[DFT-r2SCAN] Ta₂NbPt₈ [C2/m]: modulus of the niobium nuclear quadrupole coupling e²Qq/h = 18.0 MHz, highest-frequency Nb NQR line = 3.00 MHz